DFT results

Task: estimate the TM result for Li<sub>5</sub>PbNb<sub>2</sub>O<sub>8</sub> (P2) (short dopant–dopant distance) (remark: doubtful: the moment doesn't fit the electron count, so bands are partly filled on this k-mesh).
Answer: net spin moment of the cell 0.667 μB and largest spin moment on one atom 0.110 μB

Q: What does r2SCAN+rVV10 give for a neutral Au vacancy defect (VAu) in CrAuSe<sub>4</sub> (P2/m) (24-atom supercell) (remark: doubtful)?
A: The net spin moment of the cell is 0.001 μB and the largest spin moment on one atom is 3.054 μB.

Task: estimate the DFT (PBEsol) result for a neutral H interstitial (Hᵢ) in CoPbO₆At (P312) (27-atom supercell) (remark: doubtful: the cell isn't fully relaxed).
Answer: net spin moment of the cell 0.907 μB and largest spin moment on one atom 0.517 μB

Task: estimate the r2SCAN+rVV10 result for Re on the Hf site (ReHf) in 1T-hafnium diselenide (P-3m1) (substitution level 1/18).
Answer: net spin moment of the cell 3 μB and largest spin moment on one atom 2.041 μB

Q: What does BLYP give for Fe substituting for Ga in alpha-AgGaO2 (R-3m) (1 in 13)?
A: The net spin moment of the cell is 5 μB and the largest spin moment on one atom is 3.943 μB.

Q: What does r2SCANh give for a neutral As-on-S antisite (AsS) in LaAsS (Pnma) (48-atom supercell)?
A: The net spin moment of the cell is 1 μB and the largest spin moment on one atom is 0.287 μB.

Q: What does hybrid DFT (HSE06) give for Ga substituting for Cd (next to 4 S) in CdZn3S3Se (P3m1) (1 in 8) (remark: doubtful)?
A: The net spin moment of the cell is 0.500 μB and the largest spin moment on one atom is 0.178 μB.

Task: estimate the DFT (r2SCAN) result for a neutral Na-on-Cr antisite (NaCr) in NaCrSi<sub>2</sub>O<sub>6</sub> pyroxene (40-atom supercell).
Answer: net spin moment of the cell 7 μB and largest spin moment on one atom 2.252 μB